Calculated properties

a single Ru adatom on Rh(111) with a quarter monolayer of I
functional: DFT (PBEsol)
remark: the same calculation in r2SCAN+rVV10 missed its lab check on metal adatoms; functionals disagree on its spin; the added element's arrangement is assumed; one such structure, met by chance
ΔE_ads relative to the free atom, after incorporation into or rearrangement of the surface: -5.579 eV

individual Mo atom on the (110) surface of Ag
functional: r²SCAN+rVV10
remark: this method missed its lab check on metal adatoms; one such structure, met by chance
ΔE_ads relative to the free atom, after incorporation into or rearrangement of the surface: -2.813 eV

isolated Ru adatom on Cu(111) whose top layer contains Mo at a fraction of 1/4
functional: DFT (PBEsol)
remark: the same calculation in r2SCAN+rVV10 missed its lab check on metal adatoms; the added element's arrangement is assumed; one such structure, met by chance
ΔE_ads relative to the free atom, after incorporation into or rearrangement of the surface: -6.822 eV

W monomer on a monolayer of Ag strained pseudomorphically to Ru(0001)
functional: r²SCAN+rVV10
remark: this method missed its lab check on metal adatoms; the added element's arrangement is assumed; one such structure, met by chance
ΔE_ads relative to the free atom, after incorporation into or rearrangement of the surface: -5.460 eV